crystal, space group, case, theory, remark, log10 of the vacancies per host atom needed to trap half of the Br (100 °C), log10 of the vacancies per host atom needed to trap half of the Br (400 °C), log10 of the vacancies per host atom needed to trap half of the Br (800 °C)
Co1 Si1, P2₁3, Br bound to the Co vacancy, PBEsol on rescaled r2SCAN geometries, "not checked against measurements; the small cell strains the interstitial, raising its energy", -58.6, -32.6, -20.6
Si2 Ti1, Cmcm, Br bound to the Ti vacancy, RPBE on rescaled r2SCAN geometries, "not checked against measurements; the lowest interstitial has a host atom off its site, which may take a high barrier to reach", -40.7, -22.6, -14.3
OsAl, Pm-3m, Br trapped at a vacancy of Al, PBEsol on rescaled r2SCAN geometries, "not checked against measurements; the small cell strains the interstitial, raising its energy; the lone vacancy reconstructs, with one Os atom moved from its own site to a site of Al", -84.0, -46.5, -29.2
N1 Ta1, P6̄2m, Br bound to the N vacancy, r2SCAN+rVV10 on rescaled r2SCAN geometries, "not checked against measurements; the small cell strains the interstitial, raising its energy", -48.8, -27.0, -17.0